Computed values

Task: estimate the r2SCAN result for Na<sub>2</sub>LiPO<sub>4</sub> in Pc.
Answer: change of the gap with temperature near 300 K at a fixed lattice, with r2SCAN's phonons -1.210 meV/K

Q: What does r2SCAN give for lithium fluoride?
A: The change of the gap with temperature near 300 K at a fixed lattice, with r2SCAN's phonons is -1.323 meV/K.